With B2GP-PLYP-D3(BJ)//ωB97X-D3(BJ), we obtain for the gas-phase ion-pair formation e⁻ + Pt(OH)(acac) → Pt(OH)⁺ + acac⁻ + e⁻ (acac: acetylacetonato) (remark: not checked against measurements) a thermochemical threshold energy at 0 K of 10.04 eV.
With r²SCAN-D4//ωB97X-D3(BJ), we obtain for the gas-phase dissociative ionization e⁻ + GeH3(hmds) → GeH2(hmds)⁺ + H + 2 e⁻ (hmds: bis(trimethylsilyl)amido) (remark: not checked against measurements) a thermochemical threshold energy at 0 K of 9.63 eV.
Calculations on the gas-phase dissociative electron attachment e⁻ + SiCpF3 → SiF3 + Cp⁻ with CCSD(T)//ωB97X-D3(BJ) (remark: not checked against measurements) yield a thermochemical threshold energy at 0 K of 1.74 eV.
Calculations on the gas-phase ion-pair formation e⁻ + Si(OH)(OMe)3 → Si(OMe)3⁺ + OH⁻ + e⁻ with CCSD(T)//ωB97X-D3(BJ) (remark: not checked against measurements) yield a thermochemical threshold energy at 0 K of 10.19 eV.
Calculations on gas-phase dissociative attachment (e + WF5(NiPr2) → NiPr2⁻ + WF5) with PBE0-D3(BJ)//ωB97X-D3(BJ) (remark: not checked against measurements) yield a thermochemical threshold energy at 0 K of 2.33 eV.
With CCSD(T)//ωB97X-D3(BJ), we obtain for the gas-phase dissociative electron attachment e⁻ + V(NMe2)2 → V(NMe2) + NMe2⁻ (remark: not checked against measurements) a thermochemical threshold energy at 0 K of 2.99 eV.
Calculations on the gas-phase dissociative ionization e⁻ + Mo(CO)5(SMe2) → Mo(CO)5 + Me2S⁺ + 2 e⁻ with r²SCAN-D4//ωB97X-D3(BJ) (remark: not checked against measurements) yield a thermochemical threshold energy at 0 K of 9.76 eV.
With r²SCAN-D4//ωB97X-D3(BJ), we obtain for the gas-phase dissociative electron attachment e⁻ + CrO2(NMe2)2 → CrO(NMe2)2 + O⁻ (remark: not checked against measurements; the double hybrid and the other functionals disagree) a thermochemical threshold energy at 0 K of 4.24 eV.
With CCSD(T)//ωB97X-D3(BJ), we obtain for the gas-phase dissociative ionization e⁻ + InCpMe2 → InMe2⁺ + Cp + 2 e⁻ (remark: not checked against measurements) a thermochemical threshold energy at 0 K of 8.51 eV.
With CCSD(T)//ωB97X-D3(BJ), we obtain for the gas-phase reaction e + La(NCO)3 → NCO⁺ + La(NCO)2 + 2e (remark: not checked against measurements) a thermochemical threshold energy at 0 K of 16.93 eV.
With CCSD(T)//ωB97X-D3(BJ), we obtain for ion-pair production in the gas phase (e + TiF4(PH3) → TiF3(PH3)⁺ + F⁻ + e) (remark: not checked against measurements; some of this molecule's thresholds have a large triples correction) a thermochemical threshold energy at 0 K of 9.52 eV.
With CCSD(T)//ωB97X-D3(BJ), we obtain for the gas-phase ion-pair formation e⁻ + PdCpH → PdH⁺ + Cp⁻ + e⁻ (remark: not checked against measurements) a thermochemical threshold energy at 0 K of 8.92 eV.